Computed values

- TaNb₂Ru₈Co in Cm: r²SCAN ΔEf -0.1 eV/atom